First-principles data

r²SCAN predicts that a Zr-on-Ti substitution in TiMnCu4In2 [P4/mmm] (1 in 4) has a density of states within about 0.4 eV of the Fermi level of 0.370 states/eV per atom, a spin polarisation near the Fermi level of 7.99 %, a net spin moment of the cell of 17.48 μB and a largest spin moment on one atom of 4.109 μB.